According to PET-OMat-S (machine-learned potential), Ga2TeS (P4/mmm) has an average volume per atom of 22.6 Å^3/atom.

According to EAM (force field), ZrTa4Mo (Amm2) (+3% biaxial strain in the (010) plane) has an average volume per atom of 18.6 Å^3/atom.

According to DFT (PBEsol), CdSn5Te6 (C2/m) (+2% biaxial strain in the (001) plane) has an average volume per atom of 30.9 Å^3/atom.

According to DFT (PBEsol), In3GaAs2Sb2 (Pmm2) (+3% biaxial strain in the (001) plane) has an average volume per atom of 30.6 Å^3/atom.